Computed values

Formula, Symmetry, Functional, Calculated VBM–CBM gap [eV]
Na2RuZnC6N6, Fm-3m, WC, 2.9
AgEuMg2, "Cmcm, orthorhombic", PBEsol, 0.0